tetragonal KAgSe (P4/nmm, tetragonal) / PBEsol / theoretical band gap 0.4 eV
Ba2BiNbO6 (I4/m), neutral Nb-on-Bi antisite, 40-atom cell, from the pure elements / optB86b-vdW (remark: doubtful: it includes the strain energy of another functional's geometry) / ΔEf -2.4 eV
monoclinic Cu4Te2S (P2_1/m, monoclinic), neutral vacancy on the Cu sublattice (site 2 of 3), 28-site supercell / AM05 / N(E) within ~0.4 eV of EF 0.512 states/eV per atom
monoclinic AlInB4SbAs5 (Cm, monoclinic) / vdW-DF-C09 (remark: doubtful) / N(E) within ~0.4 eV of EF 0.168 states/eV per atom
(100)-oriented monoclinic Ca2Ag3In2 surface (C2/m, monoclinic), t_film = 5.1 Å / rMS-RPBEl / theoretical band gap 0.0 eV
orthorhombic CaTaNO2 (Pmc2_1, orthorhombic) / LAK (remark: doubtful: it includes the strain energy of another functional's geometry) / enthalpy of formation -2.7 eV atom⁻¹
monoclinic Y6GaAs2Se3 (C2/m, monoclinic) / r2SCAN+SOC / N(E) within ~0.4 eV of EF 0.278 states/eV per atom
Mn3Ge (P63/mmc), (0001) surface, 4.1 Å film / PBEsol / average nearest-neighbour interatomic distance 2.356 Å / film thickness t from the outermost nuclear positions 2.543 Å / min. internuclear distance 2.283 Å
SnGeSi6 (P3m1), neutral Si vacancy (site 5 of 6), 32-atom cell / PBEsol / N(E) within ~0.4 eV of EF 0.230 states/eV per atom
La2RuSi (R3m), (11-20) surface, 10.4 Å film / LDA (remark: doubtful: it includes the strain energy of another functional's geometry) / surface formation energy 1.1 J/m^2
(001)-oriented tetragonal MgCu4P2 surface (P4_2/mnm, tetragonal), t_film = 5.6 Å / HSE06 (remark: doubtful) / work function Φ 5.3 eV
(100)-oriented orthorhombic SrNi2Si surface (Pmmn, orthorhombic), t_film = 6.0 Å / r2SCAN / average nearest-neighbour interatomic distance 2.434 Å / film thickness t from the outermost nuclear positions 4.585 Å / min. internuclear distance 2.243 Å
Cu2SiGeO6 (Pmm2) / LAK (remark: doubtful: it includes the strain energy of another functional's geometry) / enthalpy of formation -1.8 eV atom⁻¹
tetragonal Ti2NbSn (P4_2/mmc, tetragonal), As at the Sn position, on 1 of 8 sublattice sites / LDA / N(E) within ~0.4 eV of EF 1.359 states/eV per atom
rhombohedral Y8P3Te4Se (R-3m, rhombohedral), Zr at the Y position (next to 3 P and 3 Te), on 1 of 16 sublattice sites / HSE06 / N(E) within ~0.4 eV of EF 0.308 states/eV per atom
tetragonal Ru4Zn2GaGe (P4/mmm, tetragonal), neutral vacancy on the Ge sublattice, 32-site supercell / r2SCAN / average outward breathing displacement of the defect's nearest neighbours -0.047 Å / maximum displacement of a host atom from its unrelaxed position 0.048 Å